First-principles data

Ir1 K1 S2 [P$\bar{3}$m1] by LDA (remark: without LO-TO splitting) => ω$_{max}$(Γ) 352 cm^-1
calcium orthovanadate [C2/m] by PBEsol => directional harmonic mean hole mass ⟨1/m$_{h}$*⟩⁻¹ 2.201 m₀
F1 H6 N1 Si1 [R3m] by PBEsol+D3 => calculated energy band gap 4.92 eV
Al2SSe2 [Cc] by HSE06 (remark: doubtful: it includes the strain energy of another functional's geometry) => ΔE$_{f}$ -1.05 eV/atom
La1 Nb1 O6 Sr2 [C2/m] by SevenNet-l3i5+D3(BJ) (machine-learned potential) => average volume per atom 15.3 Å³/atom
Ba1 Bi2 Cd1 Zn1 [Cmc2$_{1}$] by MACE-MPA-0 (machine-learned potential) => bulk modulus B$_{0}$ 32 GPa
Cl6 Pb1 Pd1 [R$\bar{3}$m] by r2SCAN+rVV10 => conduction-band effective mass 0.30 m₀
Ag3 Co1 Ni12 [P4/mmm] by PBEsol => D(E) averaged from about 0.4 eV below to about 0.4 eV above E$_{F}$ 1.448 states/eV per atom, spin polarization around the Fermi energy -55.52 %, highest spin magnetic moment among all atomic sites 1.802 μB